Calculated properties

WSSe, 2D sheet, 2L, θ = 0°, S-over-hollow registry; HSE06@PBE (remark: doubtful); ionization energy 4.45 eV
WSe<sub>2</sub>, 2D sheet, bilayer, 0° twist, Se atop W; r²SCAN+rVV10 (remark: doubtful); ionization energy 5.25 eV
Tl<sub>2</sub>O, 2D sheet, parallel bilayer, Tl-on-Tl stacking; SCAN; ionization energy 4.86 eV
ZrNBr, 2D sheet, bilayer, 0° twist, Br atop N; LDA; ionization energy 6.43 eV
ordered InSe<sub>0.5</sub>S<sub>0.5</sub>, 2D sheet, bilayer, one layer rotated by 180°, Se at the hollow site; r²SCAN+D3(BJ) (remark: doubtful); ionization energy 6.23 eV
InTe, 2D sheet, parallel bilayer, Te-on-Te stacking; r²SCAN+D3(BJ); ionization energy 5.43 eV
ordered GaSe<sub>0.5</sub>S<sub>0.5</sub>, 2D sheet, bilayer, 0° twist, Se atop S; PBE+D3(BJ) (remark: doubtful); ionization energy 6.09 eV
Sb<sub>2</sub>Se<sub>2</sub>Te, 2D sheet, bilayer, one layer rotated by 180°, Se directly above Sb; HSE06 (remark: doubtful); ionization energy 4.67 eV
NiClBr, 2D sheet, bilayer, one layer rotated by 180°, Cl directly above Ni; MS2 (remark: doubtful); ionization energy 6.12 eV
WTe<sub>2</sub>, 2D sheet, bilayer, one layer rotated by 180°, Te directly above W; rev-vdW-DF2; ionization energy 4.87 eV
BiAsSe2Te, sheet, two layers, parallel, Te over Se; PBE+D3(BJ) (remark: doubtful); ionization energy 5.61 eV
MoS<sub>2</sub>, 2D sheet, 2L, θ = 0°, S-over-hollow registry; HSE06 (remark: doubtful); ionization energy 5.76 eV
Bi<sub>2</sub>S<sub>3</sub>, 2D sheet, bilayer, parallel stacking, S above subsurface S; SCAN; ionization energy 6.36 eV
MoTe<sub>2</sub>, 2D sheet; LDA; ionization energy 5.15 eV
ordered In<sub>0.5</sub>Ga<sub>0.5</sub>Se, 2D sheet; HSEsol (remark: doubtful); ionization energy 6.42 eV
Al2SeS, sheet, two layers, parallel, Se over Al; HSEsol; ionization energy 6.38 eV